r2SCAN run on (110)-oriented N5 Na1 Ta3 surface (space group Cmcm) finished: work function = 2.13 eV
r2SCAN run on Bi1 O3 Sb1 (space group P4_1) finished: formation energy per atom = -1.34 eV atom⁻¹